Calculated properties

| Crystal | Symmetry | System | Functional | Remark | Result |
|---|---|---|---|---|---|
| polar o-HfO<sub>2</sub> co-doped on the cation sublattice with Sr (3.12%) and Nb (6.25%) | - | zero external stress, single Hf<sub>29</sub>Nb<sub>2</sub>SrO<sub>64</sub> SQS cell, concerted ferroelectric switching via tetragonal geometry | r²SCAN+rVV10 | not checked against measurements | switching barrier 66.8 meV per formula unit; energy of the reversed state relative to the start, with the dopants left in place -6.1 meV per formula unit; spontaneous polarization (half the charge switched along c) 54.1 μC/cm² |
| monoclinic hafnium(IV) oxide | P2<sub>1</sub>/c, no. 14 | pair made of an indium atom occupying a hafnium lattice site and the hydrogen interstitial, charge -1, spin 1/2, about C1 symmetry, nucleus: Hf with 7 O at 2.07 to 2.25 Å, 3.2 Å from the atom with the most spin | DD-PBE0 on HSE06 geometries | hardly checked against measurements for such a metal; this charge is never the stable one; the orbital term is left out, and may be large; the isotropic part lacks core polarization | isotropic ¹⁷⁷Hf hyperfine coupling a -17.2 MHz; axial ¹⁷⁷Hf hyperfine coupling b (A∥ = a + 2b) 5.86 MHz |
| β-trisilicon tetranitride | P6<sub>3</sub>/m, no. 176 | pair made of a hafnium atom occupying a silicon lattice site and a nitrogen vacancy, N site, CN = 3 (Si), d<sub>avg</sub> = 1.73 Å, M = 1 μB (q = 0), 0 μB (q = -1) | DD-r²SCAN | such values missed their lab check | emission width at 0 K (electron capture at charge 0) 0.54 eV; emission width at 0 K (hole capture at charge -1) 0.53 eV |
| product complex of the gas-phase silylation Sc(Me-amd)3 + SiH4 → Sc(Me-amd)2(SiH3) + HMe-amd | - | singlet; HMe-amd: N,N'-dimethylacetamidine, Me-amd: N,N'-dimethylacetamidinate | ωB97X-D3(BJ) | - | H-N distance (bond that the reaction forms) 1.01 Å; H-N Mayer bond order (bond that the reaction forms) 0.91 |
| unpassivated CaO(100) surface | - | reaction CaCl2(NH3)2* + 2 H* (on O) → Ca vacancy holding 2 H + CaCl2(NH3)2(g) at a top Ca atom (originally bonded to 5 O), 1.37 nm^2 surface supercell | ωB97M-V//r²SCAN+rVV10 | not checked against measurements; a state may be metastable | desorption energy of the etch product 3.12 eV |
| single tungsten adatom on Ta(110) whose surface layer is a quarter Pb | - | - | r²SCAN+rVV10 | this method missed its lab check on metal adatoms; the added element's arrangement is assumed; one such structure, met by chance | adsorption energy from the free atom, once it has entered or rearranged the surface -7.738 eV |
| initially bare (100) surface of ZrN after N→O exchange of 1.2 per nm² | - | removal of one surface atom as Zr(g), 0.84 nm^2 surface supercell | r²SCAN+rVV10 | not checked against measurements; an upper bound | removal energy (at the easiest site found, with any ligands taken from the surface) 8.20 eV |
| clean Si(111)-(2×2) adatom reconstruction | - | reaction Sb2(g) → Sb2* (adsorption of a growth species), periodic surface cell, 1.54 nm² | RPBE//r²SCAN+rVV10 | not checked against measurements; a bond of the slab itself opens | adsorption energy (negative if bound) -2.88 eV |
| GaAs (F-43m) with 6.25% of the Ga atoms replaced by Hf (1.4×10²¹ cm⁻³) | - | without spin-orbit coupling, periodic arrangement of neutral dopant atoms, undoped bulk r2SCAN cell dimensions | LAK on r²SCAN geometries | not checked against measurements; one dopant per cell can't show mixed charge states | number of free carriers per dopant in the host's bands 0.00 |
| non-crystalline In–Ga–Zn oxide with [In]:[Ga]:[Zn] = 10:1:1 | - | In atom (bonded to 5 O and 1 H; to 5 O without the defect; 2.20 Å from the defect) at interstitial H (charge -1; as H on metal; nearest metals In at 1.9 Å, In at 2.2 Å, Ga at 2.9 Å, Zn at 2.9 Å and In at 3.1 Å) | r2SCAN | not checked against measurements; a learned potential made the glass; usually not the lowest form at this charge; without the cell's charged background, about 0.2 eV higher per unit of positive charge; with the core hole its sign may differ | initial-state In 1s binding-energy shift (relative to its element's mean in the defect-free film) 0.01 eV; initial-state In 1s binding-energy shift (relative to the same atom without the defect) 0.09 eV |
| TiCp(NMe2)3 adsorbed on bare C54-TiSi2(001) | - | non-dissociative adsorption, θ = 0.64 nm⁻² | r²SCAN+rVV10 | partly dissociated, with a bond stretched by over 18%; the thin slab distorts; the surface is metastable, as it has a lower form; at best metastable, as a reacted form is lower in r2SCAN+rVV10; a bond of the surface opens | shortest bond from adsorbate Ti to surface Si 2.75 Å; shortest bond from adsorbate C to surface Ti 2.29 Å; shortest bond from adsorbate N to surface Ti 2.23 Å; largest change in Ti-C bond length on adsorption 2.355 Å; largest change in Ti-N bond length on adsorption 0.120 Å; largest change in C-N bond length on adsorption 0.032 Å |
| Y_1 on monolayer WSe<sub>2</sub> | - | - | r²SCAN+rVV10 | - | distance to the nearest Se atom (at the easiest hop's saddle) 2.89 Å; height above the clean surface's outermost atom (at the easiest hop's saddle) 2.25 Å; Bader charge (at the easiest hop's saddle) 0.84 e; magnitude of its Hirshfeld spin moment (at the easiest hop's saddle) 1.76 μB |
| NiCp adsorbed on Si-terminated NiSi2(111) precovered with 15.6 Ni per nm² | - | 1.15 nm² cell | rev-vdW-DF2 | this method missed its lab check on clean surfaces; it binds differently on the clean surface | change in adsorption energy from the clean surface (positive if weaker) 0.06 eV |
| zincblende gallium monoarsenide | - | carbon interstitial, minimum-energy configuration at every charge state | HSE06 | the spin is unsure | relaxation volume (charge 0) 14.2 Å³; slope of the formation energy with tensile biaxial strain in the (001) plane (charge 0, minimum over orientations) -129 meV/%; slope of the formation energy with tensile biaxial strain in the (001) plane (charge 0, maximum over orientations) 37 meV/%; slope of the formation energy with tensile strain under uniaxial stress along [110] (charge 0, minimum over orientations) -63 meV/%; slope of the formation energy with tensile strain under uniaxial stress along [110] (charge 0, maximum over orientations) 58 meV/% |
| the aqueous equilibrium [Pb(C6H5O7)(H2O)2]⁻ ⇌ [Pb(C6H4O7)(H2O)]²⁻ + H2O + H⁺ | - | ligand, in any protonation state: citrate | ωB97M-V/SMD//B3LYP-D4 with no outer waters and a literature proton hydration energy | this method missed its lab check; the method's mean absolute error on like measurements is 4.1 log units | pKa at 25 °C 8.9; standard Gibbs energy of reaction at 25 °C 51.0 kJ/mol |
| non-crystalline In-Zn oxide of metal composition In:Zn = 1:3 | - | O atom (bonded to 2 In and 2 Zn; 3.88 Å from the defect) at interstitial H (charge -1; as a hydroxyl; nearest metals Zn at 2.4 Å, Zn at 2.4 Å, Zn at 2.7 Å, Zn at 2.8 Å and Zn at 2.9 Å) | r2SCAN | not checked against measurements; a learned potential made the glass; it may ionize in a larger cell; metals trap two of the electrons, and in HSE06 such forms are almost never as stable as charge +1; includes a lasting rearrangement of the glass; without the cell's charged background, about 0.2 eV higher per unit of positive charge; with the core hole its sign may differ | initial-state O 1s binding-energy shift (relative to its element's mean in the defect-free film) 0.66 eV; initial-state O 1s binding-energy shift (relative to the same atom without the defect) 0.13 eV |
| Si2N2O | Cmc21 | N on O's site next to O on N's site, charge -1, spin 1/2, about C1 symmetry, nucleus: O with 2 Si at 1.61 to 1.63 Å, 1.61 Å from the atom with the most spin | PBEsol on HSE06 geometries | this charge is never the stable one | isotropic ¹⁷O hyperfine coupling a -32.6 MHz; axial ¹⁷O hyperfine coupling b (A∥ = a + 2b) -14.4 MHz; quadrupole coupling eQVzz/h of ¹⁷O -4.28 MHz; net spin on the atom (in its Voronoi cell) 0.090 electrons |
| AlH2(N(CH3)2) adsorbed on Al/Cu-terminated θ-CuAl2(101) | - | - | detailed balance with unit sticking on optB88-vdW//rev-vdW-DF2 | the same calculation in rev-vdW-DF2 missed its lab check on binding energies | log10 of the desorption rate constant in s⁻¹ (200 °C) -2.8; log10 of the desorption rate constant in s⁻¹ (300 °C) 0.8; log10 of the desorption rate constant in s⁻¹ (400 °C) 3.3 |
| freestanding (001)-oriented tetragonal Hf<sub>0.5</sub>Zr<sub>0.5</sub>O<sub>2</sub> (P42/nmc) thin film with a thickness of 6 cation layers | - | Miller indices referred to a 3.6 × 3.6 × 5.2 Å cell, alternating Hf and Zr planes, 1 O adsorbed as peroxide per 26 Å² cell on each surface | LDA on r²SCAN+rVV10 geometries | not checked against measurements; the bare film is only metastable; it may have no barrier to the lower form; only metastable | energy change from the bare film (per O added as a peroxide, taking up O2, negative if favorable) -0.423 eV |
| alpha-AlF<sub>3</sub> (01-12), 6-fold coordinated site | - | reaction Al(dmae)2* + F* + Hdmae(g) → Al(dmae)3* + HF(g) (dmae = 2-dimethylaminoethoxide) at a top Al atom (originally bonded to 6 F), 1.92 nm^2 surface supercell | HSE06-D3(BJ)//r²SCAN+rVV10 | not checked against measurements; a state may be metastable; crowded by its periodic images | reaction energy of the ligand's uptake 0.26 eV |
| HfSSe (S-Hf-Se from the bottom) on HfSe<sub>2</sub> bilayer midway between AbC AcB and AbC BaC stacking | - | registry given bottom first, anions in caps, strained to a shared lattice constant a | rev-vdW-DF2 | not checked against measurements | electrostatic potential step (vacuum above minus below) -24.7 mV |
| BAs (F-43m) with Se on 3.12% of the As sites (1.1×10²¹ cm⁻³) | - | periodic array of neutral dopants, at the undoped r2SCAN lattice, no spin-orbit coupling | r2SCAN | not checked against measurements | band velocity relative to the undoped band's (corrected for the array's band folding, at the Fermi surface) 0.95; spectral weight kept by the unfolded band (at the Fermi surface) 86 %; share of the band on Se (at the Fermi surface) 7.2 %; share of the band on the replaced atom before doping (at the Fermi surface) 1.7 % |
| silicon (110) passivated with hydrogen except at the sites involved | - | reaction CH3* + H* → CH4(g) (recombinative desorption) at two top atoms that face each other across a trough (Si-CH3 and Ge-H), slab area 1.25 nm² per cell | transition-state theory on RPBE//r²SCAN+rVV10 | r2SCAN+rVV10 missed its lab check on barriers | log10 of the rate constant of crossing the barrier in s⁻¹ (from the start of the path, 400 °C) -5.3; log10 of the rate constant of crossing the barrier in s⁻¹ (from the start of the path, 600 °C) -1.0; log10 of the rate constant of crossing the barrier in s⁻¹ (from the start of the path, 800 °C) 1.6; log10 of the rate constant of crossing the barrier in s⁻¹ (from the start of the path, 1000 °C) 3.4 |
| corundum (aluminum(III) oxide) | - | pair made of a carbon atom occupying an aluminum lattice site and a zirconium atom occupying an aluminum lattice site, charge -1, spin 1/2, about C1 symmetry, nucleus: Zr with 7 O at 1.91 to 2.82 Å and 1 C at 2.24 Å, part of the defect, 2.24 Å from the atom with the most spin | PBEsol on HSE06 geometries | this charge is never the stable one | quadrupole coupling eQVzz/h of ⁹¹Zr -64.2 MHz; net spin on the atom (in its Voronoi cell) 0.098 electrons |
| CH<sub>3</sub>CCH on Si/Ti-terminated Ti<sub>5</sub>Si<sub>3</sub>(0001) | - | - | detailed balance with unit sticking on r²SCAN+rVV10//rev-vdW-DF2 | the same calculation in rev-vdW-DF2 missed its lab check on binding energies; run without spin, with rev-vdW-DF2's change with spin added; the program warned about an electronic state | log10 of the desorption rate constant in s⁻¹ (200 °C) -29.9; log10 of the desorption rate constant in s⁻¹ (300 °C) -21.6; log10 of the desorption rate constant in s⁻¹ (400 °C) -15.7 |
| bixbyite diindium trioxide | - | pair made of a nitrogen atom occupying an oxygen lattice site and the hydrogen interstitial, overall spin moment 1 μB when the defect charge is +1, 0 μB when it is 0, metastable arrangement when it is +1 | DD-r²SCAN | one charge is never the lowest (negative U); such barriers missed their lab check, and real ones can be far lower | classical capture barrier from the configuration-coordinate curves (electron capture at charge +1) 0.24 eV; Marcus capture barrier (electron capture at charge +1) 0.40 eV |
| zircon (ZrSiO<sub>4</sub>) | - | vanadium atom occupying a zirconium lattice site | G0W0@r²SCAN + r²SCAN relaxation energies | less sure for a partly filled d or f shell; the host's gap may be too narrow; not converged with the cell's size; not checked against measurements | transition level above valence band (+1/0) 1.91 eV |
| the reaction Ir(acac)(CO)2* → Ir(CH3C(O)CC(CH3)O)(CO)2* + H* on Ir(211) precovered with 5.5 H per nm² | - | 1.82 nm² cell, acac: acetylacetonate | harmonic transition-state theory on rev-vdW-DF2 | this method missed its lab check on clean surfaces' barriers; an adsorbed state may be short-lived; the barrier may be far too high, as the path may not begin at the reactant's lowest pose; may be too fast, as any rise to the separated fragments isn't counted | log10 of the forward rate constant in s⁻¹ (200 °C) 7.6; log10 of the forward rate constant in s⁻¹ (300 °C) 8.7; log10 of the forward rate constant in s⁻¹ (400 °C) 9.5 |
| a-SiO<sub>2</sub> slab with a surface OH concentration of 4.1 per nm² | - | reaction O-H* + O-Mg(EtCp)* → (O)2Mg* + EtCpH (later ligand exchange; following O-H* + Mg(EtCp)2 → O-Mg(EtCp)* + EtCpH; the grafted Mg is bonded to one O and one OH of the surface), slab area 1.45 nm² per cell | transition-state theory on rev-vdW-DF2//r²SCAN+rVV10 | r2SCAN+rVV10 missed its lab check on barriers; one patch of a glass that a learned potential made; the products lie above the transition state | log10 of the rate constant of crossing the barrier in s⁻¹ (from the start of the path, 100 °C) 7.5; log10 of the rate constant of crossing the barrier in s⁻¹ (from the start of the path, 200 °C) 8.6; log10 of the rate constant of crossing the barrier in s⁻¹ (from the start of the path, 300 °C) 9.4; log10 of the rate constant of crossing the barrier in s⁻¹ (from the start of the path, 400 °C) 9.9 |
| α-gallium mononitride | - | calcium atom occupying a gallium lattice site, charge 0, spin 1/2, about Cs symmetry, nucleus: Ga with 4 N at 1.94 to 1.96 Å, 3.4 Å from the atom with the most spin, mean of 2 alike | HSE06 | - | net spin on the atom (in its Voronoi cell) -0.002 electrons; net p spin on the atom (in its PAW sphere) -0.001 electrons |
| conversion of H<sub>2</sub>O* and O* into 2 OH* on RuAl(110) terminated by both aluminum and ruthenium | - | - | RPBE//rev-vdW-DF2 | not checked against measurements | reaction energy (each species adsorbed separately) -0.10 eV |
| 3C-carborundum | F-43m, no. 216 | molybdenum atom occupying a silicon lattice site, 3C polytype, charge +1, spin 1/2, about D2d symmetry, nucleus: Si with 4 C at 1.88 to 1.89 Å, 6.18 Å from the atom with the most spin, mean of 8 alike | r²SCAN on HSE06 geometries | the isotropic part lacks core polarization | isotropic ²⁹Si hyperfine coupling a -1.96 MHz; axial ²⁹Si hyperfine coupling b (A∥ = a + 2b) -0.15 MHz |